DFT results

When the point defect P<sub>S</sub> (next to 3 Hf) in a sheet of Hf<sub>2</sub>ZrS<sub>6</sub> (1 out of 18) is calculated with LDA, the electron work function is 6.31 eV.
We ran PBEsol on SnSeS (Imma) and found that its volume is 24.8 Å³ per atom.
We ran PBE+D3(BJ) on the neutral point defect Ga<sub>i</sub> in Ga<sub>4</sub>Te<sub>2</sub>SeS (P3m1, no. 156) (32-atom supercell) and found that its largest displacement magnitude among host-lattice atoms is 0.267 Å.
When the neutral point defect Si<sub>Sn</sub> (next to 1 Ge and 3 Si) in SnGeSi (P3m1, no. 156) (24-atom supercell) is calculated with optB88-vdW (remark: doubtful), the D(E) averaged from about 0.4 eV below to about 0.4 eV above E<sub>F</sub> is 0.051 states/eV per atom.
When Li<sub>9</sub>Al<sub>4</sub> (P-1, no. 2) is calculated with LDA, the D(E) averaged from about 0.4 eV below to about 0.4 eV above E<sub>F</sub> is 0.265 states/eV per atom.
We ran PBEsol on Hf substituting for Ta in TaNbVN3 (P3m1) (1 in 4) (remark: doubtful) and found that its D(E) averaged from about 0.4 eV below to about 0.4 eV above E<sub>F</sub> is 0.236 states/eV per atom.
We ran PBE on the point defect Sb<sub>Sn</sub> (site 2 of 2) in TiSn<sub>3</sub>Se<sub>8</sub> (P-3m1, no. 164) (1 out of 9) and found that its calculated energy separation between the highest filled and lowest empty states is 0.000 eV.
We ran SevenNet-0 (machine-learned potential) on the neutral point defect F<sub>i</sub> in alpha-Sn (32-atom host supercell, chemical potentials taken from the elemental phases) and found that its ΔE<sub>f</sub> is -2.39 eV.